Calculated properties

| compound | space group | system | theory | remark | result |
|---|---|---|---|---|---|
| Sr2RuGa | R3m, #160 | Al dopant on a Ga site, 25% Al | r²SCAN | - | density of states N(E) averaged over approximately E_F ± 0.4 eV 0.642 states/eV per atom |
| Ca3Cu8Ga3 | P-1, #2 | Y dopant on a Ca site (15-fold site), 1 in 6 | r²SCAN+SOC | - | density of states N(E) averaged over approximately E_F ± 0.4 eV 0.412 states/eV per atom |
| TaIrCoAl | R3m | neutral Co-on-Ir antisite, 32-atom cell, from the pure elements | HSE | doubtful: it includes the strain energy of another functional's geometry | defect formation energy 1.76 eV |
| Cu3InTiSe4 | P-43m | - | HSE | - | formation enthalpy -0.60 eV atom⁻¹ |
| Ta5Ru6Pt | C2/m | neutral Ru vacancy (next to 1 Pt, 5 Ru and 7 Ta), 24-atom cell, from the pure elements | HSE | doubtful: it includes the strain energy of another functional's geometry | defect formation energy 2.53 eV |
| ordered Mg2.5Zn0.5In | C2/m, #12 | Sn dopant on an In site, 1 in 8 | PET-OMat-S (machine-learned potential) | - | substitutional energy -0.06 eV |
| Ba4Mg5La(110) surface | P4/mmm, #123 | 8.9 Å film | HSE | - | electron work function 2.62 eV |
| TiRu4Ge3 | I4/mmm, #139 | Sc dopant on a Ti site, 1 in 4 | r²SCAN | - | density of states N(E) averaged over approximately E_F ± 0.4 eV 0.185 states/eV per atom |
| K4BeP2(11-20) surface | R-3m, #166 | 5.5 Å film | WC | doubtful: it includes the strain energy of another functional's geometry | surface energy per unit area 0.33 J/m2 |
| Ti3TaSn2 | P-3m1, #164 | - | r²SCAN | - | atomic volume 18.1 Å3/atom |
| K4AuCuAs2 | C2/m, #12 | - | MACE-MPA-0 (machine-learned potential) | - | bulk elastic modulus 22 GPa |
| Al5NP4 | I-4, #82 | neutral vacant Al site (next to 1 N), 30-atom cell | r²SCAN | - | computed largest eigenvalue gap in the neighborhood of the Fermi level 0.576 eV; computed HOMO-LUMO energy gap ΔE_HL 0.576 eV |
| Rb2TcBr2I4(001) surface | C2/m, #12 | 18.9 Å film | r²SCAN+SOC | doubtful: a label or description may not fit the structure that was computed | electron work function 5.29 eV |
| TaIrZn2(110) surface | F-43m, #216 | 10.9 Å film | WC | - | electron work function 4.72 eV |
| MgZr9In2 | P4/mmm | neutral N interstitial, 24-atom cell, from the pure elements | HSE | doubtful: it includes the strain energy of another functional's geometry | defect formation energy -3.61 eV |
| Sr2Pt3AuSi4 | P-4m2 | - | vdW-DF-cx | - | density of states N(E) averaged over approximately E_F ± 0.4 eV 0.424 states/eV per atom |